Simulation summary

rVV10 run on tetragonal BaPd2P4 (I4/mmm, no. 139), (100) face, t_film = 10.2 Å finished: density of states within about 0.2 eV of the Fermi energy = 0.228 states/eV per atom
EV93 run on Ga3Al2N3P2 (R3m) finished: density of states within about 0.2 eV of the Fermi energy = 0.060 states/eV per atom
LDA (VWN) run on TiNbSe (P4/nmm), sheet, 2 layers finished: density of states within about 0.2 eV of the Fermi energy = 0.635 states/eV per atom
DFT-r2SCAN run on cubic PdZn3 (Pm-3m, no. 221) finished: density of states within about 0.2 eV of the Fermi energy = 0.272 states/eV per atom, avg. Fermi velocity vF = 12.29 10⁵ m/s
DFT-PBEsol run on orthorhombic Pt2Cu5Ge (Pbam, no. 55), (100) face, t_film = 13.1 Å finished: density of states within about 0.2 eV of the Fermi energy = 0.356 states/eV per atom
AM05 run on CuGa2Te4, (101) film, about 10 Å thick (on the ordered crystal's own axes), with Se for the outermost Te finished: density of states within about 0.2 eV of the Fermi energy = 0.576 states/eV per atom
DFT-PBEsol run on trigonal Ta4Al2CN (P-3m1, no. 164), (11-20) face, t_film = 7.5 Å finished: density of states within about 0.2 eV of the Fermi energy = 0.602 states/eV per atom
DFT-PBEsol run on monoclinic NiAuSn3 (P21/c, no. 14), (100) face, t_film = 13.1 Å (remark: doubtful) finished: density of states within about 0.2 eV of the Fermi energy = 0.473 states/eV per atom
DFT-HSE06 run on tetragonal LaCoPdSb2 (P4/nmm, no. 129), (110) face, t_film = 4.5 Å finished: density of states within about 0.2 eV of the Fermi energy = 0.457 states/eV per atom
WC run on BaCuGa2 (Cmcm), (001) surface, 14.2 Å film (remark: doubtful) finished: density of states within about 0.2 eV of the Fermi energy = 0.458 states/eV per atom
optB88-vdW run on rhombohedral Ta3V3Rh2 (R32, no. 155), (10-10) face, t_film = 8.0 Å finished: density of states within about 0.2 eV of the Fermi energy = 1.244 states/eV per atom
DFT-PBEsol run on tetragonal Hf2Au3Cu (P4mm, no. 99), (110) face, t_film = 4.9 Å (remark: doubtful) finished: density of states within about 0.2 eV of the Fermi energy = 0.372 states/eV per atom